{"formula": "PbCrO4B", "sg": "No. 62", "case": "(101) surface plane, B termination above Pb, from the bulk band edges", "xc": "r²SCAN+U", "electron affinity [eV]": 2.66}